DFT results

## LaAu2Sb (P63/mmc)
r²SCAN results
bulk modulus: 85 GPa

## MoIrBe (Pnma)
r²SCAN results
bulk modulus: 252 GPa

## MgHfSn (P63/mmc)
r²SCAN results
bulk modulus: 86 GPa

## Ti2In (P-3m1)
r²SCAN results
bulk modulus: 104 GPa